First-principles data

Calculations on an unsupported (011) nanosheet comprising 8 cationic layers of orthorhombic Pca21-HfO₂ (bulk P along [001], NH-substituted surfaces (1 O replaced per 37 Å² on each)) with r²SCAN+rVV10 (remark: not checked against measurements; includes the effect of the field from its faces' net charge; it may have no barrier to the lower form; only metastable) yield an area-normalized excess energy ΔE/2A (average of both faces, relative to the crystal and free NH₃ and H₂O at 0 K) of 2.609 J m-2, a formation energy relative to bulk monoclinic P21/c and gas-phase NH₃ and H₂O at 0 K of 800.8 meV per cation and an E − E_min (E_min: lowest energy found for this film) of 88 meV per cation.